At the r2SCAN+rVV10 level, one He atom in amorphous InGaZnO4 network (energetically preferred site in one glass model, centered 2.49 Å from the nearest atom of the unperturbed network, closest approach He–O at 2.55 Å, guest at rest) (remark: a learned potential made the glass) shows a highest harmonic vibrational wavenumber of the guest in the rigid glass of 300 1/cm, a 2nd highest harmonic frequency from the guest-only partial Hessian of 210 1/cm and a 3rd highest harmonic frequency from the guest-only partial Hessian of 120 1/cm. According to r2SCAN-D4//ωB97X-D3(BJ), gaseous CHF2Br (name: bromodifluoromethane) (remark: this method's mean absolute error is over its lab check's limit) has a vertical IP of 11.30 eV. According to PBE0-D3(BJ), the gas-phase reaction Co(MeCp)2 → Co(MeCp) + MeCp (remark: not checked against measurements; a ground state's spin is unsure) has a BDE at 298 K of 346.2 kJ mol⁻¹ and an entropy change of the reaction at 298 K and 1 bar of 211 J/(mol K). According to harmonic transition-state theory on rev-vdW-DF2, the reaction Ir(CH2CHCHCH2)* → Ir(CH2CHCCH2)* + H* on Ir(211) (remark: this method missed its lab check on barriers) has a log10(k_1/s⁻¹), forward step, T = 200 °C of 5.8, a log10(k_1/s⁻¹), forward step, T = 300 °C of 7.0, a log10(k_1/s⁻¹), forward step, T = 400 °C of 7.8 and a lg(k_rev/s⁻¹) at 300 °C, site-normalised, unit coverages of 7.3. According to PBE0-D3(BJ) on a saddle from the learned potential OrbMol-v2, the gas-phase addition pathway from MoOCl4 + BH3 to MoH(BH2O)Cl4 (remark: not checked against measurements; DFT didn't confirm this saddle) has a ΔE_el(separated reactants → TS) for step 2 of 2 on the singlet potential energy surface of -21.8 kJ mol⁻¹. At the optB88-vdW//rev-vdW-DF2 level, CH3NCH adsorbed on Si-terminated ZrSi2(021) (axes c < a < b) (remark: the same calculation in rev-vdW-DF2 missed its lab check) shows a formation energy E_f with respect to gaseous CH4, NH3 and H2 of 1.51 eV. At the PBEsol on HSE06 geometries level, osmium in an interstitial position in diamond cubic Si (charge +1, spin 1/2, about D2d symmetry, nucleus: Si with 4 Si at 2.36 to 2.38 Å and 1 Os at 2.75 Å, 2.75 Å from the atom with the most spin, mean of 2 alike) (remark: sensitive to the k-mesh) shows a spin-up minus spin-down electron count in the atom's Voronoi cell of 0.025 electrons. According to HSE06, the oxygen self-interstitial adjacent to the oxygen self-interstitial in α-quartz SiO2 [No. 154] (charge -1, spin 1/2, about C1 symmetry, nucleus: Si with 5 O at 1.63 to 2.03 Å, 2.03 Å from the atom with the most spin) has a spin-up minus spin-down electron count in the atom's Voronoi cell of -0.001 electrons, a s contribution to the site's PAW-sphere spin magnetisation of -0.001 electrons and a site-projected net spin of p character (PAW sphere) of -0.001 electrons. According to DD-RSH-CAM, a boron dopant on a sulfur site in hexagonal CdS has a transition level (3+/+) above E_v of 1.38 eV, a transition level (3+/+) below E_c of 1.43 eV, a transition level (+/-) above E_v of 2.32 eV and a transition level (+/-) below E_c of 0.49 eV. At the PBEsol level, the band of the Zn-O stretch of OH bonded to Zn (mixed with the torsion of OH bonded to Zn; 4 modes per cell) on hydroxylated wurtzite ZnO(10-10), with 3.0 terminal OH, 3.0 bridging OH and 3.0 H2O per nm² (1.3 nm² cell) shows a mean internuclear distance r of the bonds taking part in the stretch of 1.946 angstrom. At the HISS level, W_Ga-H complex near the a-SiO2/a-InGaZnO4 interface (within non-crystalline InGaZnO4, 2.7 Å from interface no. 1) (remark: one site in one model; shallow levels aren't counted; the passivant doesn't stay bonded at the defect; includes a wider rearrangement of the stack; its depth differs with its charge) shows an equilibrium charge state over the entire bandgap of amorphous InGaZnO4 of 4 e. At the PBE0-D3(BJ)//ωB97X-D3(BJ) level, the fragmentation of gaseous Nb(SH)3 into Nb(SH)2 and SH⁻ upon electron capture (remark: not checked against measurements; the neutral has a lower form) shows a thermochemical threshold at 0 K of 1.35 eV. According to RPBE + harmonic transition-state theory on rescaled rev-vdW-DF2 geometries and vibrations, nitrogen ingress at the Al/Sc-terminated (111) face of Al3Sc (N coverage 1.1 atoms/nm², from the most stable surface site to the most stable subsurface site up to 2.15 Å deep) (remark: not checked against measurements) has a base-10 logarithm of the rate constant in s⁻¹ at 200 °C of 7.8, a base-10 logarithm of the rate constant in s⁻¹ at 300 °C of 8.7 and a base-10 logarithm of the rate constant in s⁻¹ at 400 °C of 9.4. According to PBE0-D3(BJ)//ωB97X-D3(BJ), the gas-phase ion-pair formation e⁻ + AlCl3(PMe3) → AlCl2(PMe3)⁺ + Cl⁻ + e⁻ (remark: not checked against measurements) has a thermochemical threshold at 0 K of 7.33 eV. At the r2SCAN on HSE06 geometries level, a phosphorus vacancy defect in cubic GaP (charge -2, spin 1/2, about C2 symmetry, nucleus: P with 4 Ga at 2.34 to 2.39 Å, 4.49 Å from the atom with the most spin, mean of 2 alike) (remark: this charge is never the stable one) shows a spin-up minus spin-down electron count in the atom's Voronoi cell of 0.028 electrons. At the scalar-relativistic CCSD(T) level, an isolated pair of neutral Cd and Bi atoms (lowest electronic state found, relative to the separate atoms) (remark: not checked against measurements; lacks spin-orbit coupling, which matters here) shows a two-body interaction energy at 2 Å separation of 5.134 eV, a two-body interaction energy at 2.2 Å separation of 2.199 eV, a two-body interaction energy at 2.4 Å separation of 0.997 eV, a two-body interaction energy at 2.6 Å separation of 0.369 eV and a two-body interaction energy at 2.8 Å separation of 0.065 eV. At the B3LYP-D4/C-PCM level, the first transition state in the aqueous cleavage of the Ga-O bond of Ga(OH)2(H2O)-OSn(OH)3 (a cluster model of an oxide of In, Ga, Zn or Sn, such as IGZO or ITO) by HF2⁻ (3 further explicit waters, etchant at 1 mol/L, a path on which the metal first binds the new group; at this point: Ga-F forms and H transfer) shows a r(Ga–O_leaving) of 1.916 angstrom, an imaginary-mode frequency ν_i (magnitude) of 72 1/cm, a length of the partially formed Ga-F bond of 2.904 angstrom and an attack angle relative to the bond to the leaving group of 75 deg. According to harmonic transition-state theory on r2SCAN+rVV10//rev-vdW-DF2, the surface reaction CH3NC(CH3)(O)NCH3_ads → CH3NC(CH3)O_ads + CH3N_ads over Ru(10-11) (remark: the same calculation in rev-vdW-DF2 missed its lab check on barriers) has a log10(k_1/s⁻¹), forward step, T = 200 °C of 8.4, a log10(k_1/s⁻¹), forward step, T = 300 °C of 9.3, a log10(k_1/s⁻¹), forward step, T = 400 °C of 10.0 and a lg(k_rev/s⁻¹) at 300 °C, site-normalised, unit coverages of -4.7. At the r2SCAN level, amorphous indium gallium zinc oxide (In:Ga:Zn = 4:2:3 in atomic ratio) with interstitial hydrogen (charge +1, hydroxyl O bonded to Zn at 2.04 Å and In at 2.24 and 2.25 Å, next O at 1.63 Å from H) (remark: a learned potential made the glass; this method's wavenumbers just missed their lab check) shows a harmonic wavenumber of the O–H stretching mode of 3052 1/cm, an O–H bond length of 0.998 angstrom and a Bader charge on H of 0.62 e. At the CCSD(T)//ωB97X-D3(BJ) level, the unimolecular decomposition of Rh(O)H2(g) to Rh(O)H(g) and H(g) (remark: not checked against measurements; some of this molecule's thresholds have a large triples correction) shows a ΔE_diss(0 K) of 2.51 eV. According to detailed balance with unit sticking on optB88-vdW//rev-vdW-DF2, CH3CN adsorbed on Si-terminated CoSi2(111) (remark: the same calculation in rev-vdW-DF2 missed its lab check on binding energies) has a log10(k_des/s⁻¹) at 200 °C of 5.3, a log10(k_des/s⁻¹) at 300 °C of 7.3 and a log10(k_des/s⁻¹) at 400 °C of 8.8. According to one-shot HSE06 on r2SCAN+rVV10 orbitals and geometries, a Pbcn HfO2 (001) slab in vacuum (6 cation layers) (hkl in the 4.9 × 5.7 × 5.2 Å cell setting, 1 H2O/28 Å² adsorbed on each face) (remark: the same calculation in r2SCAN+rVV10 missed its lab check) has a surface energy σ (mean of both faces, relative to the crystal and free H2O at 0 K) of 0.71 J m⁻² and an adsorption energy per H2O relative to the bare film (negative if favorable) of -1.646 eV. At the PBEsol ΔSCF on r2SCAN+rVV10 geometries level, a surface Zr atom (bonded to 6 O, and to F of the adsorbate; 1.4 Å below the adsorbate-free surface's top heavy atom; one of 2 alike) beside reacted F2 (split into 2 × F (on Zr)) on hydroxylated monoclinic ZrO2(-111), with 4.5 bridging OH per nm² (coverage 0.75 per nm²) (remark: its lab check passed, but had no case like this; other products may be lower; less sure for a transition metal in a compound) shows a Zr 3d5/2 chemical shift referenced to the substrate's own Zr 3d5/2 line of 0.20 eV. At the rev-vdW-DF2 level, Ni(iPr-dad)2 adsorbed on Ni(111) (iPr-dad: 1,4-diisopropyl-1,4-diazabutadiene) (remark: this method missed its lab check on binding energies) shows a harmonic-oscillator adsorption free energy at 10 Pa, 200 °C of -0.54 eV, a harmonic-oscillator adsorption free energy at 10 Pa, 300 °C of -0.21 eV and a harmonic-oscillator adsorption free energy at 10 Pa, 400 °C of 0.13 eV.